With LDA, we obtain for CsRbMg2Cl6 (Fm-3m) a calculated band gap of 4.26 eV.